gas-phase reaction MoCpMe(CO)3 + NH3 → MoMe(NH2)(CO)3 + CpH
functional: PBE0-D3(BJ)
magnitude of the transition state's imaginary frequency: 891 cm-1
N-H distance in the transition state (breaking bond): 1.542 Å
Mo-C distance in the transition state (breaking bond): 3.486 Å
C-H distance in the transition state (forming bond): 1.254 Å
Mo-N distance in the transition state (forming bond): 2.111 Å

the gas-phase reaction SeH(tBu) → SeH2 + Me2C=CH2
functional: PBE0-D3(BJ)
magnitude of the transition state's imaginary frequency: 742 cm-1
C-H distance in the transition state (breaking bond): 1.215 Å
Se-C distance in the transition state (breaking bond): 2.947 Å
Se-H distance in the transition state (forming bond): 1.912 Å

gas-phase reaction SiH2I2 + HF → SiHFI2 + H2
functional: PBE0-D3(BJ)
magnitude of the transition state's imaginary frequency: 1131 cm-1
F-H distance in the transition state (breaking bond): 1.208 Å
Si-H distance in the transition state (breaking bond): 1.668 Å
H-H distance in the transition state (forming bond): 0.980 Å
Si-F distance in the transition state (forming bond): 1.907 Å

the gas-phase reaction SnH3(NEtMe) → SnH2 + HNEtMe
functional: PBE0-D3(BJ)
magnitude of the transition state's imaginary frequency: 1324 cm-1
Sn-H distance in the transition state (breaking bond): 1.771 Å
Sn-N distance in the transition state (breaking bond): 2.168 Å
N-H distance in the transition state (forming bond): 1.637 Å

gas-phase reaction SiH3(OiPr) → SiH3(OH) + propene
functional: PBE0-D3(BJ)
magnitude of the transition state's imaginary frequency: 1536 cm-1
C-H distance in the transition state (breaking bond): 1.279 Å
O-C distance in the transition state (breaking bond): 2.086 Å
O-H distance in the transition state (forming bond): 1.384 Å

gas-phase reaction Sc(OEt)3 → ScH(OEt)2 + MeCHO
functional: PBE0-D3(BJ)
magnitude of the transition state's imaginary frequency: 215 cm-1
C-H distance in the transition state (breaking bond): 2.691 Å
Sc-O distance in the transition state (breaking bond): 2.177 Å
Sc-H distance in the transition state (forming bond): 1.886 Å

the gas-phase reaction Ga(NMe2)3 + H2S → Ga(NMe2)2(SH) + HNMe2
functional: PBE0-D3(BJ)
magnitude of the transition state's imaginary frequency: 321 cm-1
S-H distance in the transition state (breaking bond): 1.467 Å
Ga-N distance in the transition state (breaking bond): 1.907 Å
N-H distance in the transition state (forming bond): 1.614 Å
Ga-S distance in the transition state (forming bond): 2.757 Å

gas-phase reaction Se(tBu)2 → SeH(tBu) + Me2C=CH2
functional: PBE0-D3(BJ)
magnitude of the transition state's imaginary frequency: 270 cm-1
C-H distance in the transition state (breaking bond): 1.237 Å
Se-C distance in the transition state (breaking bond): 2.896 Å
Se-H distance in the transition state (forming bond): 1.868 Å